Simulation summary

We ran DD-RSH-CAM on the C$_{\mathrm{Al}}$ defect in Al$_3$GaP$_4$ in P$\bar{4}$3m (chemically ordered alloy) (remark: a charge may not be stable; this method missed its lab check on levels) and found that its 0–0 transition energy for hole capture starting from charge state 0 is 1.84 eV, its structural relaxation energy after a defect of charge 0 captures a hole is 0.94 eV, its mean phonon energy ħω for hole capture at q = 0 is 23 meV, its HR factor S, lower limit (h⁺ capture, charge state 0) is 40.4, its classical hole capture barrier from the configuration coordinate diagram (initial charge 0) is 0.21 eV and its peak photon energy emitted if hole capture by the 0 charge state is radiative is 0.90 eV.

We ran r2SCAN+rVV10 on rev-vdW-DF2 geometries on an ordered monolayer of the carboxylic acid C13H23F3O2 (R-COOH → RCOO* + ½ H2, R = 12,12,12-trifluorododecyl) on clean Ir(111) (packing density 3.93 molecules/nm², 1 per supercell) (remark: this kind of calculation missed its lab check; such changes were mostly too negative) and found that its work function change upon coating is -0.81 eV.